GeTa3Te6 (Pnma, #62) by r²SCAN+rVV10 → magnetic moment 0.0 μB/atom
NaCa4B3N6 (Im-3m, #229), start: r²SCAN by G0W0 from r²SCAN → minimum over k of E_c(k) − E_v(k) in r2SCAN-based G0W0 4.67 eV, ΔE_g (direct minus fundamental, G0W0 from r²SCAN) 0.69 eV
NiAs-type titanium monoantimonide, (11-23) facet by DFT (r2SCAN) → work function Φ 4.3 eV
wolframite indium tantalate (P2/c, #13), gap: G0W0 by the Bethe-Salpeter equation (on r²SCAN's bands, from G0W0's gap) → calculated first bright exciton energy (based on the G0W0 gap) 5.26 eV